First-principles data

Calculations on carbon substituting for oxygen (C_O) in alpha-Al₂O₃ (space group R3̄c) (charge 0, spin 1, about C2 symmetry, nucleus: O with 4 Al at 1.85 to 2.06 Å, 2.6 Å from the atom with the most spin, mean of 2 alike) with r²SCAN on HSE06 geometries yield a quadrupole coupling eQVzz/h of ¹⁷O of 2.29 MHz and a net spin on the atom (in its Voronoi cell) of 0.058 electrons.
Calculations on Cu on Si's site in Si2N2O (space group Cmc21) (charge -2, spin 1/2, about C1 symmetry, nucleus: O with 1 Si at 1.57 Å and 1 Cu at 1.85 Å, 1.85 Å from the atom with the most spin) with r²SCAN on HSE06 geometries yield a quadrupole coupling eQVzz/h of ¹⁷O of -2.84 MHz and a net spin on the atom (in its Voronoi cell) of 0.070 electrons.
Calculations on molybdenum substituting for hafnium (Mo_Hf) in m-HfO₂ (charge -2, spin 1, about C1 symmetry, nucleus: O with 3 Hf at 2.08 to 2.23 Å and 1 Mo at 2.29 Å, 2.29 Å from the atom with the most spin) with r²SCAN on HSE06 geometries (remark: this charge is never the stable one) yield a quadrupole coupling eQVzz/h of ¹⁷O of -1.59 MHz and a net spin on the atom (in its Voronoi cell) of 0.026 electrons.
Calculations on a complex of gallium substituting for silicon and hydrogen at an interstitial site (Ga_Si–Hᵢ) in quartz (SiO₂) (space group P3₂21) (charge +1, spin 1/2, about C1 symmetry, nucleus: O with 2 Si at 1.58 to 1.64 Å, 2.56 Å from the atom with the most spin) with r²SCAN on HSE06 geometries (remark: HSE06, which gave the structure, may spread the hole too far) yield a quadrupole coupling eQVzz/h of ¹⁷O of -4.72 MHz and a net spin on the atom (in its Voronoi cell) of 0.068 electrons.
Calculations on a complex of nitrogen substituting for oxygen and a zinc vacancy (N_O–V_Zn) in wurtzite ZnO (space group P6₃mc) (charge -2, spin 1/2, about Cs symmetry, nucleus: O with 3 Zn at 1.88 Å, 3.64 Å from the atom with the most spin) with r²SCAN on HSE06 geometries yield a quadrupole coupling eQVzz/h of ¹⁷O of 4.23 MHz and a net spin on the atom (in its Voronoi cell) of 0.005 electrons.
With r²SCAN on HSE06 geometries, we obtain for Ge on Ga's site next to a vacancy of Ga in β-Ga2O3 (space group C2/m) (charge -1, spin 1/2, on the Ga site with 4 O at a mean 1.84 Å and the Ga site with 4 O at a mean 1.84 Å, about Cs symmetry, nucleus: O with 3 Ga at 2.01 to 2.07 Å, with the most spin) (remark: this charge is never the stable one) a quadrupole coupling eQVzz/h of ¹⁷O of -12.4 MHz and a net spin on the atom (in its Voronoi cell) of 0.785 electrons.
Calculations on a complex of fluorine at an interstitial site and fluorine at an interstitial site (Fᵢ–Fᵢ) in InGaZnO₄ (space group P2/m) (Ga and Zn ordered in rows, charge -1, spin 1/2, about Cs symmetry, nucleus: O with 1 Ga at 1.97 Å and 3 In at 2.15 to 2.24 Å, 2.48 Å from the atom with the most spin, mean of 2 alike) with r²SCAN on HSE06 geometries (remark: this charge is never the stable one) yield a quadrupole coupling eQVzz/h of ¹⁷O of -1.15 MHz and a net spin on the atom (in its Voronoi cell) of 0.044 electrons.
Calculations on a complex of germanium substituting for indium and fluorine at an interstitial site (Ge_In–Fᵢ) in cubic In₂O₃ (charge +1, spin 1/2, on the In site with 6 O at a mean 2.18 Å, about C1 symmetry, nucleus: O with 1 Ge at 1.89 Å and 2 In at 2.29 to 2.37 Å, with the most spin) with r²SCAN on HSE06 geometries (remark: a lower, rearranged state exists) yield a quadrupole coupling eQVzz/h of ¹⁷O of -10.4 MHz and a net spin on the atom (in its Voronoi cell) of 0.742 electrons.
With r²SCAN on HSE06 geometries, we obtain for nitrogen at an interstitial site (Nᵢ) in HfZrO₄ (space group Pc) (polar orthorhombic phase, Hf and Zr in alternate (001) planes, charge -2, spin 1/2, about C1 symmetry, nucleus: O with 1 Zr at 2.05 Å and 2 Hf at 2.06 to 2.19 Å, 2.44 Å from the atom with the most spin) (remark: this charge is never the stable one) a quadrupole coupling eQVzz/h of ¹⁷O of 1.10 MHz and a net spin on the atom (in its Voronoi cell) of 0.045 electrons.
With r²SCAN on HSE06 geometries, we obtain for a complex of a magnesium vacancy and hydrogen at an interstitial site (V_Mg–Hᵢ) in rocksalt MgO (charge +1, spin 1, about Cs symmetry, nucleus: O with 5 Mg at 2.05 to 2.09 Å, 3.03 Å from the atom with the most spin, mean of 2 alike) (remark: HSE06, which gave the structure, may spread the hole too far) a quadrupole coupling eQVzz/h of ¹⁷O of -1.93 MHz and a net spin on the atom (in its Voronoi cell) of 0.148 electrons.
With r²SCAN on HSE06 geometries, we obtain for carbon substituting for oxygen (C_O) in monoclinic ZrO₂ (charge +1, spin 1/2, on the O site with 3 Zr at a mean 2.09 Å, about C1 symmetry, nucleus: O with 1 C at 1.38 Å and 3 Zr at 2.13 to 2.80 Å, 1.38 Å from the atom with the most spin) (remark: this charge is never the stable one) a quadrupole coupling eQVzz/h of ¹⁷O of -7.43 MHz and a net spin on the atom (in its Voronoi cell) of 0.116 electrons.
With r²SCAN on HSE06 geometries, we obtain for a vacancy of Sn next to interstitial H in rutile SnO2 (space group P42/mnm) (charge -2, spin 1/2, about C1 symmetry, nucleus: O with 2 Sn at 2.07 to 2.10 Å, with the most spin) a quadrupole coupling eQVzz/h of ¹⁷O of -12.9 MHz and a net spin on the atom (in its Voronoi cell) of 0.845 electrons.